Computed values

r2SCAN gives a neutral Al-on-Fe antisite (14-fold site) in Fe4CoAl (P4/mmm) (24-atom cell) a mean outward shift of the defect site's first shell of neighbours of 0.035 Å and a largest shift of a host atom of 0.088 Å.

r2SCAN gives a neutral Zr-on-Hf antisite (site 1 of 6) in Hf6Zr2C3N5 (Cm) (48-atom cell) a mean outward shift of the defect site's first shell of neighbours of 0.043 Å and a largest shift of a host atom of 0.048 Å.